4H-SiC in P63mc, Ti on Si's site next to a vacancy of C, on the hexagonal site of C and the quasi-cubic site of Si, net spin 1 μB at charge -1 and 0 μB at charge -2 by DD-r2SCAN (remark: such barriers missed their lab check, and real ones can be far lower) → classical capture barrier from the configuration-coordinate curves (electron capture at charge -1) 0.13 eV, Marcus capture barrier (electron capture at charge -1) 0.12 eV
bromine-modified amorphous HfO2 in which 0.8 out of 6.7 OH per nm² have been substituted by Br, reaction OH(surface) + HBr(g) → Br(surface) + H2O(g), 1.20 nm^2 surface supercell by HSE06//r2SCAN+rVV10 (remark: not checked against measurements; one patch of a glass that a learned potential made) → mean reaction energy (from zero up to this coverage) -0.76 eV